Computed values

With PBEsol, we obtain for a single W adatom on Cu(100) with Ir in a quarter of its top layer (remark: not checked against measurements; the adatom is metastable, as it's lower once it enters or rearranges the surface; it may sink or react before it hops; the adatom is partly embedded, or the surface buckles under it; the added element's arrangement is assumed) a minimum activation energy for surface diffusion by hopping of 0.502 eV and an energy barrier for the exchange mechanism with a surface atom of 0.143 eV. Calculations on isolated Ti(ads) on biaxially strained Ru(0001) (ε = −3%, compressive) with PBEsol (remark: the same calculation in r2SCAN+rVV10 missed its lab check on metal adatoms) yield an Ead, free-atom reference (negative for exothermic adsorption) of -6.561 eV. With r2SCAN+rVV10, we obtain for an I atom (bonded to Si of the surface) of reacted SiH2I2 (split into H2ISi (on N and Si) and I (on Si)) on bare (0001) β-Si3N4 (θ = 0.67 nm⁻²) (remark: the surface is metastable, as it has a lower form; other products may be lower) a d(I–Si_surf) of 2.44 Å and a height along the surface normal, measured from the adsorbate-free slab's topmost heavy atom of 2.0 Å. With PBEsol ΔSCF on r2SCAN+rVV10 geometries, we obtain for a Hf atom (bonded to 4 O, and to 2 O of the surface) of intact adsorbed Hf(OtBu)4 on Al2O3 (amorphous, 7.2 surface OH per nm²) (θ = 0.45 nm⁻²) (remark: not checked against measurements; one small patch, and a learned potential made the glass; the surface is metastable, as it has a lower form; partly dissociated, with a bond stretched by over 18%; a bond of the surface opens; less sure for a transition metal in a compound) a core-level Hf 4f7/2 binding-energy shift (relative to Hf bonded to 4 O in gaseous Hf(OtBu)4) of 0.37 eV. Calculations on wurtzite-type AlN with magnesium substituted on 8.33% and zirconium on 8.33% of the cation sites ((0001) film under -2% biaxial strain, one quasirandom Al40Mg4Zr4N48 supercell, lowest of the unconstrained polarization-reversal paths found, 48 f.u. reversed) with HSE06 on r2SCAN+rVV10 geometries yield a calculated band gap (at the transition state) of 3.41 eV. With HSE06 on r2SCAN geometries, we obtain for an O atom (bonded to 2 In and 1 Ga; 3.08 Å from the defect) at an O vacancy holding one H (charge +1; as H on metal; the missing O was bonded to 1 In, 1 Ga and 1 Zn; nearest metals Ga at 1.7 Å, In at 2.0 Å, Zn at 3.2 Å, Ga at 3.2 Å and In at 3.7 Å) in a-In–Ga–Zn–O with cation ratio In:Ga:Zn = 3:2:1 (remark: such values missed their lab check; a learned potential made the glass; includes a lasting rearrangement of the glass) a ¹⁷O quadrupolar coupling constant C_Q of 3.73 MHz. With harmonic transition-state theory on rev-vdW-DF2, we obtain for CCCC(CF2)O(ads) → CCCC(CF)O(ads) + F(ads) on Al/Cu-terminated η2-CuAl(001) in the b < c < a axis setting (remark: this method missed its lab check on barriers; the surface itself rearranges; the saddle has no imaginary mode on a rigid slab; the saddle is mainly another motion than the bond's breaking) a log10 kb (s⁻¹ per site, unit coverages) at 300 °C of -4.1. Calculations on the reaction Al(CH3CH(CH2)CH3)2* + RuF5* → Al(CH3CH(CH2)CH3)2F* + RuF4* on Al/Ru-terminated RuAl(110) with r2SCAN+rVV10//rev-vdW-DF2 (remark: this method puts whole depositions too far uphill; the energy of spin polarization is rev-vdW-DF2's; the slab's lower magnetic state isn't used) yield a reaction energy for separately adsorbed reactants and products of -1.53 eV. With PBEsol at r2SCAN's lattice, we obtain for N on O's site next to N on O's site in rutile GeO2 [P42/mnm] (charge +2, C1 symmetry, local vibrational mode: the only one found about its light atoms, mainly a stretch of N-N) (remark: its lab check passed, but had no case like this) a harmonic vibrational frequency of 1592 1/cm. With TASK, we obtain for Ga on Si's site near the interface of amorphous SiO2 on amorphous InGaZnO4 (1.3 Å into the amorphous SiO2 from interface 1, at a site bonded to 4 O) (remark: one site in one model; one charge is only metastable; the same calculation in HSE06 missed its lab check) an ε(0/-1) − E_VBM, a-InGaZnO4 of -0.16 eV. Calculations on a C atom (in C12H29N3Ta; bonded to 2 H, N and C; one of 4 alike) of the adsorbed product of the step O-H* + Ta(NtBu)(NEt2)3 → O-Ta(NtBu)(NEt2)2* + HNEt2 on hydroxylated monoclinic ZrO2(-111), with 4.5 bridging OH per nm² (coverage 0.75 per nm²) with HSE06 ΔSCF on r2SCAN+rVV10 geometries (remark: its lab check passed, but had no case like this; the product may have lower forms) yield a C 1s binding energy (referenced to the vacuum level of the adsorbate-free surface, calibrated to one measured line) of 290.17 eV. With HISS, we obtain for substitutional nitrogen (N_O) near the interface in an amorphous Al2O3-on-InGa3Zn2O8 stack, both layers amorphous (0.2 Å from interface 1 in a-InGa3Zn2O8, coordinated by 1 Al, 1 Ga and 1 Zn) (remark: one site in one model; the glass itself may hold the carrier; includes a wider rearrangement of the stack; not converged with the cell's size; the same calculation in HSE06 missed its lab check) an ε(+2/0) − E_VBM, a-InGa3Zn2O8 of 2.84 eV. Calculations on AlH3(N(CH3)3)* dissociation to AlH3* and N(CH3)3* on an iridium (111) surface precovered with 6.8 Cl nm⁻² (1.03 nm² of surface per periodic cell) with rev-vdW-DF2 (remark: this method missed its lab check on clean surfaces' barriers; only an estimate, as no saddle converged) yield an apparent activation barrier, referenced to the gas-phase reactant of -2.80 eV. With r2SCAN, we obtain for F on O's site in amorphous Ga-Zn oxide (Ga:Zn = 1:1) (mean over sites, Fermi level at the conduction band minimum, against ½F2 and ½O2) (remark: a learned potential made the glass; not checked against measurements) an E^f (q = +1) of -0.33 eV. Calculations on the formation of RuH(C6H6)(GeH3) from Ru(C6H6) and GeH4 by gas-phase oxidative addition with PW6B95-D3(BJ) on a saddle from the learned potential OrbMol-v2 (remark: not checked against measurements; DFT didn't confirm this saddle) yield an Eel(TS) − ΣE_el(isolated reactants) for the singlet path of 27.0 kJ mol⁻¹. With LAK on r2SCAN geometries, we obtain for a Ga atom (bonded to 4 O; 3.44 Å from the defect) at an O vacancy (charge +2; the missing O was bonded to 2 In and 1 Zn; nearest metals Zn at 2.4 Å, Zn at 2.6 Å, In at 2.7 Å, In at 3.0 Å and In at 3.1 Å) in a-In–Ga–Zn–O with cation ratio In:Ga:Zn = 2:1:3 (remark: such values missed their lab check; a learned potential made the glass) a ⁷¹Ga quadrupolar coupling constant C_Q of 20.6 MHz. Calculations on the sodium interstitial (Na_i) in ordered Mg0.125Zn0.875Se [F-43m] (alloy with ordered site occupancies) with HSE06 yield a shortest Na–Zn bond length, q = +1 of 2.69 Å. With binary-encounter-Bethe (BEB) theory on G0W0 levels//ωB97X-D3(BJ), we obtain for gaseous MoCl2I (name: dichloroiodomolybdenum) (remark: not checked against measurements) a σ_ion (total, electron impact, 70 eV) of 17.3 Å², a σ_ion (total, electron impact, 100 eV) of 16.4 Å², a σ_ion (total, electron impact, 200 eV) of 12.4 Å², a σ_ion (total, electron impact, 500 eV) of 7.07 Å² and a σ_ion (total, electron impact, 1000 eV) of 4.23 Å². Calculations on the reaction NiCp2* → Ni(cyclo[CCHCHCHCH])(Cp)* + H* on Ni/Si-terminated NiSi(111) precovered with 7.8 Ni per nm² (1.54 nm² of surface per periodic cell) with optB88-vdW//rev-vdW-DF2 (remark: the same calculation in rev-vdW-DF2 missed its lab check on clean surfaces' barriers; an adsorbate's ring lies on the surface, and has nearly left its metal; the barrier may be far too high, as the path may not begin at the reactant's lowest pose) yield an activation energy from the adsorbed reactant of 1.29 eV. With DD-PBE0 on HSE06 geometries, we obtain for the complex formed by iron replacing gallium and aluminum replacing gallium (Fe_Ga–Al_Ga) in β-gallia (charge +1, spin 2, on the Ga site with 6 O at a mean 2.00 Å and the Ga site with 6 O at a mean 2.00 Å, about C1 symmetry, nucleus: O with 2 Ga at 1.87 to 1.99 Å, 1 Al at 1.97 Å and 1 Fe at 2.18 Å, 2.18 Å from the atom with the most spin) (remark: the ground state is unsure) a Fermi contact hyperfine coupling a_iso of ¹⁷O of -12.1 MHz, an electron–nuclear dipolar coupling constant T for ¹⁷O (A∥ = A_iso + 2T) of -4.08 MHz, a ¹⁷O quadrupolar coupling constant CQ of -2.44 MHz and a spin-up minus spin-down electron count in the atom's Voronoi cell of 0.086 electrons. With r2SCAN, we obtain for an N vacancy near the interface of SiO2 on Si3N4 (model 2) (at a depth of 1.2 Å in amorphous Si3N4 from interface 2, 3-fold coordinated by Si) (remark: one site in one model; shallow levels aren't counted; the defect moves or rebonds away from this site) an equilibrium charge state for EF = E_VBM of a-Si3N4 of 1 e and an equilibrium defect charge in the n-type limit, EF = EC of amorphous Si3N4 of -1 e. With r2SCAN+rVV10, we obtain for a 6-cation-layer (01-11) free-standing slab of La2O3 in the hexagonal P-3m1 phase (planes indexed in a 3.9 × 3.9 × 6.1 Å lattice, (2×1) surface mesh, loading of 8 H2O/55 Å² on each face) (remark: not checked against measurements) a d_1,2 (cation layers numbered from the surface, mean of both surfaces) of 3.093 Å, a d_2,3 (cation layers numbered from the surface, mean of both surfaces) of 3.031 Å and a d_3,4 (cation layers numbered from the surface, mean of both surfaces) of 2.984 Å. With rev-vdW-DF2, we obtain for an adsorbed oxygen atom on a molybdenum (110) surface already bearing 2.3 acetylacetonate groups per square nanometer (1.75 nm² cell, acac: acetylacetonate) (remark: the layer has a lower arrangement that the search missed) a net charge of the adsorbed species by Bader analysis of -1.09 e, a ΔΦ_ads of -0.06 eV and an ω_max of the adsorbate (harmonic) of 489 1/cm. With r2SCAN, we obtain for F on O's site next to Lu on Hf's site in monoclinic HfO2 [P21/c] (charge 0, on the O site with 3 Hf at 2.04 to 2.14 Å) (remark: such values missed their lab check, which had only other elements; the frozen core may make Hf's shifts 10 to 20% too large) an initial-state shift in Hf 4f core-electron binding energy (ΔCEBE) from its perfect-crystal value, for a single atom 2.8 Å from the defect center of 0.23 eV and an initial-state shift in Hf 4f core-electron binding energy (ΔCEBE) from its perfect-crystal value, for a single atom 3.1 Å from the defect center of 0.25 eV.